First-principles data

Crystal & Symmetry & Functional & Remark & ΔE$_f$ [eV/atom] \\
\hline
rubidium magnesium rhodium chloride (RbMgRhCl$_6$) & P312, trigonal & DFT-r2SCAN & - & -1.62 \\
Hf$_2$V$_2$CN$_3$ & Pmm2, orthorhombic & rVV10 & doubtful: it includes the strain energy of another functional's geometry & -1.17 \\
Ge$_2$BiAsSe$_5$ & Cm, monoclinic & optB86b-vdW & doubtful: it includes the strain energy of another functional's geometry & -0.19 \\
AlF$_6$RbSn & P1 & PET-MAD-S 1.6 (machine-learned potential) & doubtful & -3.23 \\
In2GaSb3 & I-4m2 & DFT-r2SCAN & - & -0.22 \\
ScTi$_2$Nb$_3$Mo$_3$Ga$_3$ & Cmm2, orthorhombic & DFT-r2SCAN & - & -0.33 \\
potassium silver bromide (K$_3$AgBr$_2$) & I4/mmm, tetragonal & MACE-MPA-0 (machine-learned potential) & - & -1.19 \\
ScRuNiGa intermetallic & F$\bar{4}$3m, cubic & r2SCAN+rVV10 & - & -0.57 \\